Computed values

DFT (r2SCAN) predicts that AgYO₂ in P6₃/mmc has an electron Fröhlich coupling constant of 1.4.